Simulation summary

Calculations on gaseous Al(NEt2)3⁺ (doublet, cation of: tris(diethylamido)aluminium) with ωB97X-D3(BJ) yield a shortest Al–N bond length (central atom to ligand) of 1.752 Å, a max. central atom-ligand distance d(Al-N) of 1.943 Å, a minimum bond angle θ(N–Al–N) of 109 degrees and a largest N–Al–N bond angle of 142 degrees.